m-zirconium oxide, Zr monovacancy, charge -3, spin 1/2, about C1 symmetry, nucleus: Zr with 7 O at 2.04 to 2.29 Å, 2.06 Å from the atom with the most spin | DD-PBE0 on HSE06 geometries (remark: this charge is never the stable one; the isotropic part lacks core polarization) | axial ⁹¹Zr hyperfine coupling b (A∥ = a + 2b): -1.62 MHz
hafnium zirconate (Pc, no. 7), Zr monovacancy, polar orthorhombic phase, Hf and Zr in alternate (001) planes, charge -1, spin 1/2, about C1 symmetry, nucleus: Zr with 7 O at 2.09 to 2.32 Å, 2.98 Å from the atom with the most spin | HSE06 (remark: the state is in doubt; the isotropic part lacks core polarization) | axial ⁹¹Zr hyperfine coupling b (A∥ = a + 2b): -4.13 MHz
quartz (silicon(IV) oxide) (P3221, no. 154), Zr-on-Si substitution, charge -1, spin 1/2, about C2 symmetry, nucleus: Zr with 4 O at 2.00 to 2.02 Å, part of the defect and with the most spin | HSE06 (remark: hardly checked against measurements for such a metal; a lower, rearranged state exists; the orbital term is left out, and may be large; the isotropic part lacks core polarization) | axial ⁹¹Zr hyperfine coupling b (A∥ = a + 2b): -6.44 MHz